Calculated properties

Calculations on Hf2Al3C4 (space group P63/mmc) with r²SCAN yield a ρ of 7.65 g/cm³, an energy above the lowest-energy combination of other phases of 0 meV atom⁻¹, an atomization energy per atom of 6.61 eV/atom and a DOS at the Fermi level of 0.09 per eV per atom.